Compound & Symmetry & Case & Functional & Density of states within about 0.4 eV of the Fermi level [states/eV per atom] \\
\hline
monoclinic Ag$_{8}$P$_{2}$Sb & C2/m & on the lattice of Pd8SbP2 & LDA & 0.252 \\
monoclinic ordered Ba$_{0.5}$Sr$_{0.5}$Ga & P2$_{1}$/m & - & vdW-DF3-opt2 & 0.772 \\